When the product complex for the gas-phase ligand-exchange reaction MoO$_2$(CH$_3$)Br + Al(CH$_3$)$_3$ → MoO$_2$(CH$_3$)$_2$ + Al(CH$_3$)$_2$Br (singlet) is calculated with ωB97X-D3(BJ), the Mo-Br distance (bond that the reaction breaks) is 2.80 Å, the Mo-Br Mayer bond order (bond that the reaction breaks) is 0.55, the Al-C distance (bond that the reaction breaks) is 4.09 Å, the Al-C Mayer bond order (bond that the reaction breaks) is 0.00, the Mo-C distance (bond that the reaction forms) is 2.10 Å and the Mo-C Mayer bond order (bond that the reaction forms) is 1.14.